DFT results

crystal, case, theory, remark, net Mo gain per ALD cycle at a substrate temperature of 200 °C [atoms/nm²]
"thermal ALD of Mo on Mo(110) from MoOCl4, then HCOOH", "doses: 10 Pa for 2 s then 100 Pa for 10 s, with 5 s purges", a mean-field microkinetic model on optB88-vdW//rev-vdW-DF2 (worse than guessing on published processes), "this model missed its lab check; saturation is unsure, as dense layers rebuild the surface; no growth of Mo, with solid C favoured; that may be false, as this functional puts deposition too far uphill", 0.00